Formula	Symmetry	System	Functional	Remark	Result
FeCoNi3	R3m	at 4 gigapascals	BEEF-vdW	-	N(E) within ~0.2 eV of EF 1.014 states/eV per atom; DOS spin polarization near EF -69.23 %; maximum local spin moment 2.503 μ_B
Zr2Pt3	I4/mmm	-	PBEsol	-	N(E) within ~0.2 eV of EF 0.509 states/eV per atom
AgCO3	R-3c	+3% biaxial strain in the (0001) plane, other dimensions held	HSE06	-	N(E) within ~0.2 eV of EF 0.314 states/eV per atom
Pd2AgSn	P4/mmm	-	r²SCAN	doubtful: it relaxed to a cell whose proportions differ from the given one's by over 8%	N(E) within ~0.2 eV of EF 0.492 states/eV per atom; Fermi velocity averaged over the Fermi surface 5.680 10⁵ m/s; Hill-averaged shear modulus GH 25.92 GPa; VRH-averaged elastic modulus E 73.13 GPa; elastic constant C11 194.9 GPa; elastic constant C12 76.29 GPa
SrP	P63/mmc	NiAs-type input structure	WC	-	N(E) within ~0.2 eV of EF 1.058 states/eV per atom; Fermi velocity averaged over the Fermi surface 3.301 10⁵ m/s; E − E(C2/m) 245.8 meV/atom
Zr2IrRu3	R-3m	(0001)-plane biaxial strain: +1.5%, cell clamped out of plane	HSE06	doubtful: the average over energy may be far from the value at the Fermi level itself, and can even change the other way	N(E) within ~0.2 eV of EF 0.623 states/eV per atom
La4SbTe3	Cmmm	-	r²SCAN+SOC	-	N(E) within ~0.2 eV of EF 0.549 states/eV per atom
V2CAs2	R-3m	(0001)-plane biaxial strain: +1.5%, cell clamped out of plane	N12	doubtful: the average over energy may be far from the value at the Fermi level itself, and can even change the other way	N(E) within ~0.2 eV of EF 0.641 states/eV per atom
ordered Hf0.5Ti1.5N	P4mm	-	r²SCAN	-	N(E) within ~0.2 eV of EF 0.461 states/eV per atom; Hill-averaged shear modulus GH 119.0 GPa; VRH-averaged elastic modulus E 297.0 GPa; elastic constant C11 361.3 GPa; elastic constant C12 126.0 GPa; elastic constant C13 127.5 GPa
Pd4B	R-3m	-	LDA	-	N(E) within ~0.2 eV of EF 0.569 states/eV per atom
CoRhAl	P3m1	-	r²SCAN	-	N(E) within ~0.2 eV of EF 0.723 states/eV per atom; DOS spin polarization near EF -27.80 %; maximum local spin moment 2.191 μ_B
ScAuSn5	P4/mmm	-	PBEsol	doubtful	N(E) within ~0.2 eV of EF 0.540 states/eV per atom
CeLaCd3Pb3	P-4m2	-	rev-vdW-DF2	-	N(E) within ~0.2 eV of EF 1.299 states/eV per atom
Nb4Au3	P6/mmm	-	r²SCAN+rVV10	-	N(E) within ~0.2 eV of EF 0.895 states/eV per atom
La2SbBr2	P-3m1	-	N12-SX	-	N(E) within ~0.2 eV of EF 0.282 states/eV per atom
TaPtSSe3	P3m1	-	r²SCAN	-	N(E) within ~0.2 eV of EF 0.362 states/eV per atom